| compound | space group | theory | remark | K/μ | longitudinal acoustic velocity [km s⁻¹] | shear wave velocity [km s⁻¹] | average acoustic velocity [km s⁻¹] | T_D [K] | κ_L,min [W/m-K] |
|---|---|---|---|---|---|---|---|---|---|
| eveite (Mn2(AsO4)(OH)) | - | r2SCAN+U | - | 2.51 | 5.52 | 2.82 | 3.16 | 399 | 1.1 |
| NiRhAsO6 | P-31c | r2SCAN+U | - | 1.90 | 6.77 | 3.77 | 4.19 | 578 | 1.7 |
| Sr3Ni7B2 | R-3m | r²SCAN | metallic, and in good metals electrons carry most of the heat | 2.09 | 4.86 | 2.63 | 2.93 | 359 | 0.95 |
| TiF3 | C2/c | r2SCAN+U | - | 0.71 | 3.90 | 2.72 | 2.96 | 367 | 0.90 |
| Ti2Ta2NbC5 | R3m | r²SCAN | metallic, and in good metals electrons carry most of the heat | 1.40 | 7.90 | 4.78 | 5.28 | 712 | 2.0 |
| HgGeSe | P21/m | r2SCAN+rVV10 | metallic, and in good metals electrons carry most of the heat | 2.63 | 2.35 | 1.18 | 1.33 | 136 | 0.31 |
| AgCuS6 | C2/m | r2SCAN+rVV10 | metallic, and in good metals electrons carry most of the heat | 2.05 | 3.37 | 1.83 | 2.04 | 221 | 0.52 |
| Nb2Ru5GaB2 | P4/mbm | r²SCAN | metallic, and in good metals electrons carry most of the heat | 1.90 | 6.82 | 3.79 | 4.22 | 538 | 1.5 |
| KAl(NH2)4 | C2221 | r²SCAN | - | 1.92 | 4.29 | 2.38 | 2.65 | 365 | 1.1 |
| ordered Ge0.4375Si0.5625 | Pm | r²SCAN | - | 1.35 | 6.77 | 4.14 | 4.57 | 491 | 1.1 |
| ZnMnTi(PO4)3 | Cc | r2SCAN+U | - | 3.79 | 7.31 | 3.23 | 3.65 | 474 | 1.5 |
| Mg3Mo2Al18 | Fd-3m | r²SCAN | metallic, and in good metals electrons carry most of the heat | 1.54 | 7.54 | 4.45 | 4.93 | 573 | 1.4 |
| SrPd4O8 | R-3m | r²SCAN | - | 2.20 | 5.02 | 2.67 | 2.98 | 358 | 0.94 |
| Y4Zn2S | C2/m | r²SCAN | metallic, and in good metals electrons carry most of the heat | 1.81 | 4.75 | 2.68 | 2.98 | 304 | 0.66 |
| Y3Cu2Ga | P4/mmm | r²SCAN | metallic, and in good metals electrons carry most of the heat | 1.98 | 4.52 | 2.48 | 2.77 | 296 | 0.68 |
| SrZn2GeSi | I4mm | r²SCAN | metallic, and in good metals electrons carry most of the heat | 1.67 | 4.73 | 2.73 | 3.03 | 335 | 0.78 |